trigonal KRhTe₂ (No. 164) by r2SCAN+rVV10 → enthalpy of formation -0.7 eV per atom
CsPt2S3 (R-3m) by r2SCAN+rVV10 → enthalpy of formation -0.8 eV per atom